Computed values

Crystal	Case	Method	Remark	Formation energy (charge +1) [eV]	Formation energy (charge -1) [eV]
a-InGaZnO (In:Ga:Zn = 2:1:3) with one O atom replaced by F	O site, original bond lengths Ga–O 1.86 Å, Zn–O 1.99 and 2.07 Å, In–O 2.24 Å, EF at the CBM, referenced to ½F₂ and ½O₂	HSE06 (relaxed in HSE06)	a learned potential made the glass; not checked against measurements; one site in one model	-0.16	1.00